r2SCAN gives Ca₃Rh₂Sn₇ (space group Cmmm) a nearest neighbours (Rh–Sn) of 2.56 Å and a nearest neighbours (Ca–Sn) of 3.28 Å. r2SCAN gives Li8Pr7Ge10 (space group Cmmm) an interband ε2 (0.5 eV) of 41, an interband ε2 (0.75 eV) of 21, an interband ε2 (1 eV) of 17, an interband ε2 (1.25 eV) of 15, an interband ε2 (1.5 eV) of 15 and an interband ε2 (2 eV) of 17. r2SCAN predicts that Na₂PbNpF₈ (space group Pmmm) has a volume of 14.8 Å³ per atom. r2SCAN predicts that ScTi₄Ni₅ (space group P4/mmm) has a bulk modulus of 150 GPa.